Computed values

With r²SCAN, we obtain for Zr2InC MAX phase (+2% biaxial strain in the (0001) plane, other dimensions held) a mean NN distance of 2.551 Å, a distance from indium to the closest atom in its first coordination shell of 3.217 Å and a d_max from In to its first coordination shell of 3.429 Å. With PBE, we obtain for a sheet of Hf2SSe3 (+1.5% biaxial strain in its plane) a mean NN distance of 2.642 Å, a thickness between the outermost atoms of 3.206 Å, a distance from sulfur to the closest atom in its first coordination shell of 2.565 Å and a d_max from S to its first coordination shell of 2.568 Å. Calculations on TiNb (Cmmm) (+3% biaxial strain in the (010) plane, other dimensions held) with PBE yield a mean NN distance of 2.860 Å, a distance from titanium to the closest atom in its first coordination shell of 2.860 Å and a d_max from Ti to its first coordination shell of 2.922 Å. With PBEsol, we obtain for SiC (I-4m2) (+2% biaxial strain in the (001) plane, other dimensions held) a mean NN distance of 1.837 Å, a distance from carbon to the closest atom in its first coordination shell of 1.744 Å and a d_max from C to its first coordination shell of 1.889 Å. Calculations on Ga5BN4P2 (P3m1) (on the lattice of Ga5BN4As2) with r²SCAN yield a mean NN distance of 1.955 Å and an average distance from the P site to its first coordination shell of 2.186 Å. Calculations on SnPbGe2 (P-4m2) (-1.5% biaxial strain in the (110) plane, other dimensions held) with PBEsol yield a mean NN distance of 2.649 Å, a distance from lead to the closest atom in its first coordination shell of 2.687 Å and a d_max from Pb to its first coordination shell of 2.687 Å. With PBE, we obtain for Ag2FCl (R-3m) (on the lattice of Ag2FBr) a mean NN distance of 2.658 Å and an average nearest-neighbor distance at the 6-coordinate Cl site of 2.825 Å. Calculations on MnS (P63/mmc) (-2.4% uniaxial strain along [11-20], other dimensions held) with PBE yield a mean NN distance of 2.496 Å, a distance from sulfur to the closest atom in its first coordination shell of 2.496 Å and a d_max from S to its first coordination shell of 2.522 Å. With r2SCAN+D3(BJ), we obtain for Mo4SSeTe6 (Pm) (+1% uniaxial strain along [010], other dimensions held) a mean NN distance of 2.628 Å, a distance from molybdenum to the closest atom in its first coordination shell of 2.431 Å and a d_max from Mo to its first coordination shell of 2.727 Å. Calculations on a 2D sheet of NbS2 with PBEsol yield a mean NN distance of 2.461 Å, a thickness between the outermost atoms of 3.114 Å, a lattice parameter a of 3.300 Å and an average nearest-neighbor distance at the 3-coordinate S site of 2.461 Å. With PBE, we obtain for MoGe (P213) (on the lattice of RuGe) a mean NN distance of 2.468 Å and an average nearest-neighbor distance at the 13-coordinate Mo site of 2.800 Å. Calculations on a 2D sheet of CeLaTe6 (+0.5% biaxial strain in its plane) with PBEsol yield a mean NN distance of 3.156 Å, a thickness between the outermost atoms of 9.143 Å, a distance from lanthanum to the closest atom in its first coordination shell of 3.237 Å and a d_max from La to its first coordination shell of 3.351 Å.